Calculated properties

formula & symmetry & functional & result \\
\hline
barium indium nitride (BaInN) & C2/m, monoclinic & r2SCAN+rVV10 & quadrupole coupling size (In) 156 MHz; highest NQR line (In) 25.9 MHz; field gradient Vzz (N) -2.09 ×10²¹ V/m²; field gradient's asymmetry (N) 0.89; quadrupole coupling size (N) 1.04 MHz; highest NQR line (N) 1.01 MHz \\
lithium cerium indium chloride (LiCeIn$_{2}$Cl$_{6}$) & C2/m, monoclinic & hybrid DFT (HSE06) & calculated band gap 3.93 eV \\
Hf-Ga-Al compound HfGa$_{2}$Al$_{3}$ & P$\bar{4}$m2, tetragonal & DFT (r2SCAN) & electrons per atom (filled shells, Hf 5d) 3.5; band centre from the Fermi level (filled shells, Hf 5d) -2.60 eV; electrons per atom (filled shells, Ga 4s) 1.1; band centre from the Fermi level (filled shells, Ga 4s) -6.54 eV; electrons per atom (filled shells, Ga 4p) 2.2; band centre from the Fermi level (filled shells, Ga 4p) -3.28 eV \\
Sc-Zn-Al compound Sc$_{2}$Zn$_{3}$Al & Fmmm, orthorhombic & DFT (r2SCAN) & formation energy -0.44 eV per atom \\
sodium lithium fluoride (Na$_{3}$LiF$_{4}$) & Cmmm, orthorhombic & DFT (r2SCAN) & mean electron effective mass 0.63 electron masses \\
K6I3Br2Cl & C2/m & r2SCAN+rVV10 & energy above hull 11 meV/atom; cohesive energy 3.06 eV/atom; density 2.96 g/cm³; formation energy with spin-orbit coupling -1.869 eV/atom \\
Au-Ga-Al compound Au$_{3}$Ga$_{2}$Al & Pmmn, orthorhombic & DFT (r2SCAN) & plasma frequency 6.10 eV; rms Fermi velocity 9.47 ×10⁵ m/s; resistivity times mean free path 13.4 ×10⁻¹⁶ Ω m²; lowest plasma frequency 5.65 eV; highest plasma frequency 6.55 eV; resistivity times mean free path along best axis 12.1 ×10⁻¹⁶ Ω m² \\
RbLiNpSe3 & Cmcm & r2SCAN+rVV10 & formation energy -1.60 eV per atom \\